DFT results

* underdense amorphous InGaZnO4 of density 5.24 g/cm³, Ga atom (bonded to 5 O; 3.59 Å from the defect) at interstitial H (charge -1; as a hydroxyl; nearest metals Zn at 2.4 Å, In at 2.7 Å, Zn at 2.8 Å, In at 2.9 Å and In at 2.9 Å): DFT (r2SCAN) (remark: such values missed their lab check; a learned potential made the glass; it may ionize in a larger cell; metals trap two of the electrons, and in HSE06 such forms are almost never as stable as charge +1) ⁷¹Ga quadrupole coupling C_Q (eQV_zz/h) 12.9 MHz, asymmetry parameter η of the electric field gradient tensor 0.79